r2SCAN predicts that grain-boundary diffusion of H along the Σ11 (113)[1$\bar{1}$0] symmetric tilt boundary of fcc Rh (remark: this method missed its lab check) has a H interstitial migration barrier along [1$\bar{1}$0] of 0.26 eV and a H interstitial migration barrier along [33$\bar{2}$] of 0.41 eV.
r2SCAN predicts that H diffusion along the (10-11)[1-210] symmetric tilt grain boundary in hcp Ru (remark: this method missed its lab check) has a H interstitial migration barrier along [1$\bar{2}$10] of 0.38 eV and a H interstitial migration barrier along [10$\bar{1}$$\bar{2}$] of 0.68 eV.
PBEsol predicts that diffusive transport of H in a bulk bcc Mo matrix (remark: the same calculation in r2SCAN missed its lab check) has a migration barrier of the interstitial H of 0.16 eV.